According to GGA-PBE, Ti₂NbRu₄Al (space group R3̄m) has an electronic density of states near the Fermi level (within about 0.4 eV) of 0.240 states/eV per atom.